Simulation summary

In dangling bond (backed by two P and one O) with Si in place of the In near the interface of Al2O3 on In-terminated InP(001), InP side, 0.4 Å from interface 1, i.e. the upper (001) face of InP with cation termination meeting Al2O3 by r2SCAN meta-GGA (remark: one site in one model; includes a wider rearrangement of the stack; the defect moves or rebonds away from this site; not checked against measurements) -> passivation reaction energy (negative if exothermic) exchanging atoms with Si and tetragonal In (Fermi level at mid-gap of InP) 0.72 eV